mBJ gives InGaAl₄N₆ (indium gallium aluminum nitride) (space group Pm, no. 6) an average electron effective mass of 0.29 m0.
DFT (PBE) gives Al₃GaNAs₃ (space group Cm, no. 8) an average electron effective mass of 0.12 m0.
PBEsol+D3 predicts that Sn₃Se₂S₄ (space group P1̄, no. 2) has an average electron effective mass of 0.34 m0.
DFT (PBEsol) gives NaLi₃AgCl₃Br₂ (space group Imm2, no. 44) an average electron effective mass of 0.42 m0.
r2SCAN meta-GGA predicts that strontium aluminum niobate (space group P4/mmm, no. 123) (remark: doubtful) has an average electron effective mass of 0.44 m0.
LAK predicts that a sheet of indium tribromide (space group C2/m, no. 12) (1 layer) (remark: doubtful) has an average electron effective mass of 1.56 m0.
DFT (PBE) gives InAlGa₂O₆ (indium aluminum gallium oxide) (space group Cm, no. 8) an average electron effective mass of 0.26 m0.
DFT (PBEsol) gives Ba₃B₆Sn₂O₁₆ (space group P1̄, no. 2) an average electron effective mass of 0.71 m0.
rVV10 predicts that a sheet of In2SeS (space group R3m) (1 layer) has an average electron effective mass of 0.20 m0.
rVV10 predicts that MgCd₂Pb₃O₆ (magnesium cadmium lead oxide) (space group Imm2, no. 44) (remark: doubtful: the gap is so narrow that the bands may be inverted) has an average electron effective mass of 0.32 m0.
PBEsol+D3(BJ) gives Al₃InGa₂As₆ (aluminum indium gallium arsenide) (space group P1, no. 1) an average electron effective mass of 0.07 m0.
DFT-LDA gives Ga6BiPO14 (space group R3m) an average electron effective mass of 0.52 m0.